SrZnBiF (space group P4/nmm) / r²SCAN (remark: elastically unstable) / ρ 6.94 g cm⁻³
Dion–Jacobson KCa2Nb3O10 (space group P2_1/m) / r²SCAN / ρ 4.20 g cm⁻³
Mg3(TeO3)2Br2 (space group C2/m) / r2SCAN+rVV10 (remark: elastically unstable) / ρ 4.21 g cm⁻³
WS2 (space group P-6m2) / r2SCAN+rVV10 / ρ 7.35 g cm⁻³; vs experiment: WS2 (phase not stated): density = 7.5 g/cm³ (hexagonal)
PuGa2 (space group P6/mmm) / r²SCAN / ρ 10.5 g cm⁻³; vs experiment: density = 9.77 g/cm³ (AlB2 type, X-ray)
WO(P2O7) (space group Pnma) / r2SCAN+rVV10 / ρ 4.43 g cm⁻³
CaMo2B6 (space group Immm) / r²SCAN / ρ 5.27 g cm⁻³
Rb2Na(O2)4 (space group C2/m) / r²SCAN / ρ 2.83 g cm⁻³